Crystal; Space group; Case; Functional; Remark; Result
Mo(110)-(2×1) with 0.5 ML of O in threefold hollow sites; -; "Ti atom (in Cl3Ti; bonded to 3 Cl, and to 2 O of the surface) of the adsorbed product of the step TiCl4 → TiCl3* + Cl*, adsorption density 0.89 nm⁻²"; r²SCAN+rVV10; the product may have lower forms; "minimum bond distance r_min(Ti–Cl) 2.21 angstrom; longest Ti-Cl bond distance 2.51 angstrom; distance from Ti to the nearest surface O atom 1.87 angstrom; length of the longest bond from titanium to surface oxygen 1.91 angstrom; height above the topmost non-hydrogen atom of the adsorbate-free surface 1.2 angstrom"
amorphous phase of In-Ga-Zn-O with 10:1:1 cation stoichiometry; -; "In atom (bonded to 6 O; 3.82 Å from the defect) at an O vacancy (charge 0; the missing O was bonded to 4 In; nearest metals In at 1.9 Å, In at 2.1 Å, In at 2.3 Å, In at 2.3 Å and In at 3.4 Å)"; HSE06 on r²SCAN geometries; "such values missed their lab check, which had only other elements; a learned potential made the glass; the sign means little, as η is near 1"; nuclear quadrupole interaction constant C_Q(¹¹⁵In) -211 MHz
gas-phase dissociation SbH2Et → SbH2 + C2H5; -; -; ωB97M-V//ωB97X-D3(BJ); not checked against measurements; energy required to break the bond at T = 0 K 2.24 eV
diamond cubic Si; Fd-3m; interstitial N next to interstitial O, charge 0, spin 1/2, about Cs symmetry, nucleus: Si with 1 N at 1.75 Å and 3 Si at 2.32 to 2.42 Å, 2.72 Å from the atom with the most spin; HSE06; "this charge is never the stable one; the isotropic part lacks core polarization"; "²⁹Si isotropic hf coupling (Axx + Ayy + Azz)/3 -36.1 MHz; A_dip(²⁹Si) (A∥ = A_iso + 2A_dip) -1.65 MHz"
the reaction C2H5* → C2H4* + H* on Si-terminated tetragonal WSi2(112); -; -; optB88-vdW//rev-vdW-DF2; not checked against measurements; reaction energy for separately adsorbed reactants and products 0.25 eV
adsorbate-free Rh(111); -; "C atom (in C4O4W; bonded to O and W; one of 3 alike) of reacted W(CO)6 (split into C4O4W (on Rh) and 2 × CO (on Rh)), adsorption density 1.01 nm⁻²"; r²SCAN+rVV10; other products may be lower; "d(C–O) 1.14 angstrom; d(C–W) 2.03 angstrom; height above the topmost non-hydrogen atom of the adsorbate-free surface 3.6 angstrom"
gas-phase reaction SiH3(NsBu2) + H2O → SiH3(OH) + HNsBu2; -; -; transition-state theory on ωB97M-V//PBE0-D3(BJ); "not checked against measurements; the barrier from the reactants' complex may be much higher"; "log10 of the pseudo-first-order rate coefficient (s⁻¹) at 200 °C under 100 Pa of the co-reactant -6.6; log10 of the pseudo-first-order rate coefficient (s⁻¹) at 300 °C under 100 Pa of the co-reactant -5.1; log10 of the pseudo-first-order rate coefficient (s⁻¹) at 400 °C under 100 Pa of the co-reactant -4.1"
InGaZnO4; P2/m; Ir on Ga's site, Ga and Zn ordered in rows, charge +3, spin 1/2, about Cs symmetry, nucleus: Ga with 4 O at 1.85 to 1.94 Å, 3.24 Å from the atom with the most spin; DD-PBE0 on HSE06 geometries; the isotropic part lacks core polarization; "gallium-69 contact hyperfine constant -3.21 MHz; ⁶⁹Ga anisotropic hyperfine parameter b (A∥ = a + 2b) 0.29 MHz"